Calculated properties

## Pb4Cd2Se3Te3 (Cm), at 1.5 GPa
HSE results
volume per atom: 29 Å3/atom

## Zn3CuS4 (P-43m), +3% uniaxial strain along [111]
r²SCAN results
volume per atom: 19 Å3/atom

## CsCl-type PdIn
HSEsol results
volume per atom: 17 Å3/atom

## Ti3V3C4 (P3m1)
optPBE-vdW results
volume per atom: 12 Å3/atom

## Fe2AgGa3 (P4/mmm)
HSE03 results
remark: doubtful: it relaxed to a cell whose proportions differ from the given one's by over 8%
volume per atom: 15 Å3/atom

## Nb2MoS2Se4 (P3m1)
r²SCAN+D3(BJ) results
volume per atom: 21 Å3/atom

## CuPt-ordered GaP0.5As0.5, external pressure of 0.5 GPa
r²SCAN results
volume per atom: 21 Å3/atom

## HfZrPt2Pd4 (P4/mmm), -1.6% biaxial strain in the (110) plane
MACE-MPA-0 (machine-learned potential) results
volume per atom: 16 Å3/atom